Calculations on Mg3CTe (Pm-3m, cubic) with PBEsol (remark: doubtful) yield a static dielectric constant of 28.4.